DFT results

## bare (111) face of copper, reaction Ru(EtCp)2 → C14H17Ru* + H* (by C-H scission; Ru(EtCp)2 = bis(ethylcyclopentadienyl)ruthenium) at a full inhibitor layer of benzenethiol (bound by PhSH → C6H5S* + ½ H2; 5.4 per nm²), less one molecule per cell,, lateral cell area: 1.48 nm²
rev-vdW-DF2//r²SCAN+rVV10 results
remark: not checked against measurements; an unconfirmed saddle; the inhibitors move aside, over an unknown barrier
apparent barrier (transition state vs. separated reactants): 2.46 eV
activation barrier relative to the adsorbed state: 2.98 eV
inhibitor-induced shift in transition-state energy (inhibited minus uninhibited surface, each at its best site): 2.12 eV

## Ti(C₆H₆)₂ on Al-terminated Al₃Ti(110)
rev-vdW-DF2 results
remark: this method missed its lab check
adsorbate binding energy (negative = attractive): -0.79 eV
formation energy referenced to solid Ti and gas-phase CH₄ and H₂: 11.81 eV

## Zn₅Sr in P6/mmm, r2SCAN-relaxed structure
LAK + Boltzmann transport with a constant relaxation time results
remark: the same calculation in r2SCAN missed its lab check on Hall coefficients for a constant mean free path
ordinary RH (B ∥ a, B → 0, 295 K): 0.461 ×10⁻¹⁰ m³/C
weak-field ordinary Hall constant at 295 K for a c-axis field (positive if hole-like): 1.14 ×10⁻¹⁰ m³/C
low-field ordinary Hall constant at 295 K, averaged over field directions (positive if hole-like): 0.686 ×10⁻¹⁰ m³/C

## silanol-terminated SiO₂ (α-cristobalite, (101) face) with 4.9 single ≡Si–OH sites per nm², Zr atom (in C9H24N3Zr; bonded to 3 N, and to 2 O of the surface) of the adsorbed product of the step O-H* + Zr(NEtMe)4 → O-Zr(NEtMe)3* + HNEtMe, at a coverage of 0.61/nm²
PBEsol ΔSCF on r²SCAN+rVV10 geometries results
remark: its lab check passed, but had no case like this; its calibration, in a metal, may not carry over; the product may have lower forms; less sure for a transition metal in a compound
Zr 3d5/2 BE (vs. E_vac of the adsorbate-free surface, one-point calibration to experiment): 185.73 eV

## amorphous Al₂O₃ sandwiched between Mo(110) electrodes with 6.2 additional O atoms/nm², Mo on Al's site (1.9 Å into the amorphous Al2O3 from the electrode's outer plane; nearest its centre are Mo at 0.0 Å, O at 2.0 Å and O at 2.1 Å) in a stack
PBEsol on r²SCAN geometries results
remark: atoms' shifts narrowly missed their lab check; one small model of the interface; the stack has a lower, rebuilt form; includes a wider rearrangement of the stack
change in initial-state Mo 3d binding energy caused by the defect at one atom 2.8 Å from its centre: -0.25 eV
change in initial-state Mo 3d binding energy caused by the defect at one atom 3.0 Å from its centre: -0.04 eV
change in initial-state Al 2p binding energy caused by the defect at one atom 3.1 Å from its centre: -0.37 eV
change in initial-state Al 2p binding energy caused by the defect at one atom 3.2 Å from its centre: -0.45 eV
defect-induced Al 2p core-level binding energy shift (initial-state approximation, mean of 2 atoms at 3.4 Å from the defect centre): -0.29 eV
initial-state O 1s BE shift due to the defect for the atom with the lower of 2 distinct values 3.4 Å from its center: -0.41 eV

## shorted FeCAP made of (001)-oriented Pca21 Hf₀.₅Zr₀.₅O₂ and Mo(110) electrodes, 8 cation layers thick, ordered alloy under +2% biaxial strain, bcc Mo strained to match the film, abrupt interfaces, single domain, polarization relative to cubic fluorite
PBEsol on r²SCAN+rVV10 geometries results
remark: not checked against measurements
out-of-plane electric field E_film (negative if opposed to the polarization P): -0.5 MV/cm

## gaseous SnH2(OH2), name: aquadihydridotin
CCSD(T)//ωB97X-D3(BJ) results
remark: not checked against measurements
first vertical ionization energy: 8.31 eV
ionization energy (adiabatic, cation in loosely held pieces): 7.12 eV
electron affinity (vertical): 0.22 eV
adiabatic electron affinity (optimised anion fragmented but still loosely held together): 1.13 eV
vertical detachment energy of the anion (weakly bound fragments): 1.57 eV

## B-Ta2O5 in C2/c, Sn on Ta's site
HSE06 hybrid DFT results
remark: the host's gap is unsure; not checked against measurements
trap level Et − Ev (0/1−): 0.93 eV
trap depth Ec − Et (0/1−): 3.83 eV

## TiSi₂ in Fddd, Ti excess of 0.2 at.%, cell axes labeled in order of increasing length
r²SCAN + dilute-defect thermodynamics results
remark: this method missed its lab check on diffusion in compounds
apparent activation energy for diffusion parallel to c by the Si vacancy mechanism at 300 °C, formation and migration energies combined: 2.43 eV
apparent activation energy for diffusion parallel to c by the Ti vacancy mechanism at 300 °C, formation and migration energies combined: 8.00 eV
apparent activation energy for diffusion parallel to c by the Si interstitial mechanism at 300 °C, formation and migration energies combined: 3.51 eV
apparent activation energy for diffusion parallel to c by the Ti interstitial mechanism at 300 °C, formation and migration energies combined: 3.23 eV

## In₂O₃ in the amorphous state, O atom (bonded to 4 In at 2.11 to 2.18 Å), defect-free quenched configuration #1
r2SCAN meta-GGA results
remark: such values missed their lab check; a learned potential made the glass
C_Q (e²qQ/h) of ¹⁷O: 3.08 MHz
ηQ: 0.37

## isolated neutral Si–P diatomic system, lowest potential curve found, separated-atom asymptote set to zero
scalar-relativistic CCSD(T) results
remark: not checked against measurements
interatomic potential at 0.125 Å: 10668.9 eV
interatomic potential at 0.15 Å: 7833.1 eV
interatomic potential at 0.2 Å: 4566.6 eV
interatomic potential at 0.25 Å: 2868.9 eV
interatomic potential at 0.3 Å: 1925.2 eV
interatomic potential at 0.35 Å: 1371.2 eV

## the reaction Rh(C2H4)2(acac)* → Rh(C2H4)2* + acac* on Rh(211), acac: acetylacetonate
rev-vdW-DF2 results
remark: this method missed its lab check
barrier height from the adsorbed reactant to the transition state: 0.44 eV
transition-state energy referenced to the vapor-phase reactant: -2.32 eV

## AlCu₃ in Pmmn, Al content 0.2 at.% above stoichiometry, b axis longer than a
RPBE + dilute-defect thermodynamics results
remark: the same calculation in r2SCAN missed its lab check on diffusion in compounds
apparent activation energy for diffusion parallel to c by the Al vacancy mechanism at 300 °C, formation and migration energies combined: 5.10 eV
apparent activation energy for diffusion parallel to c by the Cu vacancy mechanism at 300 °C, formation and migration energies combined: 1.56 eV
apparent activation energy for diffusion parallel to c by the Cu interstitial mechanism at 300 °C, formation and migration energies combined: 3.05 eV

## amorphous Ga-Zn oxide (Ga:Zn = 1:1), O atom (neighbours Zn at 1.97 Å (which has 4 O), Ga at 1.99 Å (3 O), Ga at 2.01 Å (4 O), Zn at 2.11 Å (4 O); 4.8 Å from the defect) at an O vacancy holding one H (charge 0; as H on metal; the missing O was bonded to 2 Ga and 1 Zn; nearest metals Ga at 1.8 Å, Zn at 2.0 Å, Ga at 2.9 Å, Zn at 3.0 Å and Zn at 3.1 Å)
r2SCAN meta-GGA results
remark: not checked against measurements; a learned potential made the glass; this form is never the stable one in HSE06
isotropic component of the ¹⁷O hyperfine tensor: -73.1 MHz
smallest-magnitude principal value of the ¹⁷O hyperfine tensor: -61.8 MHz
oxygen-17 principal hyperfine parameter A of intermediate magnitude: -62.0 MHz
¹⁷O hyperfine principal value (largest in magnitude): -95.5 MHz

## an O vacancy with 2 N in place of 2 O beside it near the interface of amorphous Al2O3 on amorphous InGaZnO4, 1.2 Å into the amorphous Al2O3 from interface 1
HISS results
remark: one site in one model; the defect moves or rebonds away from this site; includes a wider rearrangement of the stack; the same calculation in HSE06 missed its lab check
defect level (+3/0) above EV of a-InGaZnO₄: 2.12 eV

## wurtzite Zn0.67Mg0.33O with Sc on 4.17% of the cation sites and compensating vacancies on 2.08% of the cation sites, stress-free, one quasi-random Zn29Mg16Sc2O48 cell
DFT (PBEsol) results
remark: not checked against measurements; functionals disagree widely
thickness-extensional coupling factor squared, k_t²: 19.9 %

## Cl-terminated Si₀.₅Ge₀.₅(100)-(2×1) with one Cl per dimer atom, etch step (*Ge)2(*SiCl)GeCl + HCl(g) → (*Ge)2GeCl2 + *SiHCl (HCl breaking the Ge-Si dimer bond), 1.22 nm² surface cell, reaction at Ge breaking its 2.47 Å bond, initial-state bond distances 2.16 Å (Cl), 2.44 Å (Ge), 2.45 Å (Ge) and 2.47 Å (Si)
HSE06-D3(BJ)//r²SCAN+rVV10 with a ωB97M-V cluster correction results
remark: not checked against measurements; one random arrangement of the alloy
reactant adsorption energy (negative if bound): -0.15 eV
ΔE_rxn from isolated reactants to product: 0.03 eV

## reaction dmbd* + O* → CH3C(CH2)C(CH2)CH2* + OH* on Ru(10-15), dmbd: 2,3-dimethylbutadiene
harmonic transition-state theory on RPBE//rev-vdW-DF2 results
log10 k_fwd (s⁻¹ per site, unit coverages) at 200 °C: -8.7
log10 k_fwd (s⁻¹ per site, unit coverages) at 300 °C: -5.0
log10 k_fwd (s⁻¹ per site, unit coverages) at 400 °C: -2.4
log10 of the reverse rate constant in s⁻¹ at 300 °C, per site at unit coverages: -2.0

## layered hexagonal (held flat) GaN with B on 8.33% of the cation sites, clamped to the wurtzite phase's (0001) plane at -2% biaxial strain, one quasi-random Ga44B4N48 cell
HSE06 on r²SCAN+rVV10 geometries results
remark: not checked against measurements
top of the valence band relative to that in the wurtzite film after aligning at the anion sites: -0.32 eV
CBM relative to the wurtzite film's CBM (anion-aligned): -0.55 eV

## amorphous Si3N4 with 4.3 NH2 and 4.3 NH per nm², tetrakis(dimethylamido)hafnium adsorbed on a full inhibitor layer of acetic acid (bound by AcOH + NH2* → C2H3O2* + NH3; 4.3 per nm²), less one molecule per cell,, 1.16 nm² cell
transition-state theory on rev-vdW-DF2//r²SCAN+rVV10 results
remark: not checked against measurements; one patch of a glass that a learned potential made; the slab has a lower form; with estimated vibrations
log10 of the rate coefficient for molecular desorption in s⁻¹ at 150 °C: 11.1

## gas-phase reaction MoO2(iPr-amd)2 → MoO(iPr-amd)2 + O, iPr-amd: N,N'-diisopropylacetamidinato
a collision-limit estimate on PBE0-D3(BJ) results
remark: not checked against measurements; the functionals disagree widely
log10(k∞,max/s⁻¹) at 200 °C: -38.4
log10(k∞,max/s⁻¹) at 300 °C: -28.6
log10(k∞,max/s⁻¹) at 400 °C: -21.7

## RhAl(110)/Pca2_1-Hf₀.₅Zr₀.₅O₂(001)/RhAl(110) heterostructure under short-circuit boundary conditions, 8 cation planes thick, ordered alloy, CsCl-type RhAl strained to fit the film, abrupt single-domain model, polarization counted from cubic fluorite, at the interface that the polarization points toward
r²SCAN+rVV10 results
remark: not checked against measurements
areal density of Zr(film)–Al(electrode) contacts: 6.3 per nm²
shortest Zr(film)–Al(electrode) distance: 2.93 angstrom
mean separation of film Zr and electrode Al atoms in contact across the interface: 3.11 angstrom
areal density of Hf(film)–Al(electrode) contacts: 7.6 per nm²
shortest Hf(film)–Al(electrode) distance: 2.93 angstrom
mean separation of film Hf and electrode Al atoms in contact across the interface: 3.18 angstrom

## Si occupying Ru sites at the coincidence-lattice interface of RuAl(110) against Ta-terminated TaN(0001) (WC structure), one solute per 1.51 nm² of interface, lattice-matched at 6:10 surface cells with a 24.7° twist, mismatch strain of 1.6% and -0.5% taken up by TaN
RPBE results
remark: the same calculation in r2SCAN missed its lab check; an idealized interface, with no sites tried inside the TaN; a lower, rearranged form isn't counted; the conductor would break within itself first
change in ideal work of separation per segregant atom, Rice-Wang thermodynamic model, segregant on the TaN fracture surface (negative if embrittling): -0.46 eV

## amorphous phase of In-Ga-Zn-O with 4:1:1 cation stoichiometry, O atom (bonded to 2 In and 2 Zn at 2.01 to 2.22 Å), defect-free quenched configuration #2
HSE06 on r²SCAN geometries results
remark: such values missed their lab check; a learned potential made the glass
C_Q (e²qQ/h) of ¹⁷O: -2.10 MHz